First-principles data

Q: What does r2SCAN give for Hf2IrPd [Cmcm]?
A: The Fermi-level density of states g(E_F) in the presence of SOC is 0.54 per eV per atom.

Task: estimate the r2SCAN result for La2Ir2Si2B [C2/m].
Answer: Fermi-level density of states g(E_F) in the presence of SOC 0.35 per eV per atom and E_coh (SOC) 6.14 eV per atom

Q: What does r2SCAN give for Mg2Hg2IO6 [C2/m]?
A: The Fermi-level density of states g(E_F) in the presence of SOC is 0.05 per eV per atom.

Task: estimate the r2SCAN result for CrRu6Ir2 [C2/m].
Answer: Fermi-level density of states g(E_F) in the presence of SOC 0.86 per eV per atom and E_coh (SOC) 5.90 eV per atom

Q: What does r2SCAN give for AuZn15 [P-6m2]?
A: The Fermi-level density of states g(E_F) in the presence of SOC is 0.16 per eV per atom.

Q: What does r2SCAN give for Ti4IrZn3 [P4/mmm]?
A: The Fermi-level density of states g(E_F) in the presence of SOC is 0.58 per eV per atom and the E_coh (SOC) is 4.08 eV per atom.

Q: What does r2SCAN give for Zr5IrZn4 [P4/mmm]?
A: The Fermi-level density of states g(E_F) in the presence of SOC is 0.41 per eV per atom and the E_coh (SOC) is 4.45 eV per atom.

Q: What does r2SCAN give for V6CrSn [Pm-3]?
A: The Fermi-level density of states g(E_F) in the presence of SOC is 0.48 per eV per atom.

Q: What does r2SCAN give for EuCu9Sn4 [I4/mcm]?
A: The Fermi-level density of states g(E_F) in the presence of SOC is 0.30 per eV per atom.

Q: What does r2SCAN give for WIr [P4/mmm]?
A: The Fermi-level density of states g(E_F) in the presence of SOC is 0.42 per eV per atom and the E_coh (SOC) is 7.28 eV per atom.

Task: estimate the r2SCAN result for Zr4GaSnN2 [P-6m2].
Answer: Fermi-level density of states g(E_F) in the presence of SOC 0.42 per eV per atom

Q: What does r2SCAN give for Rh2PtAl3 [P4/mmm]?
A: The Fermi-level density of states g(E_F) in the presence of SOC is 0.48 per eV per atom and the E_coh (SOC) is 5.48 eV per atom.

Task: estimate the r2SCAN result for BiNi2Se3 [P-3m1].
Answer: Fermi-level density of states g(E_F) in the presence of SOC 0.42 per eV per atom

Task: estimate the r2SCAN result for Sc3Au2Sn3 [P-62m].
Answer: Fermi-level density of states g(E_F) in the presence of SOC 0.55 per eV per atom

Task: estimate the r2SCAN result for Mg4PdPt2Au [R-3m].
Answer: Fermi-level density of states g(E_F) in the presence of SOC 0.33 per eV per atom

Task: estimate the r2SCAN result for CsCl-type LiAu [Pm-3m].
Answer: Fermi-level density of states g(E_F) in the presence of SOC 0.21 per eV per atom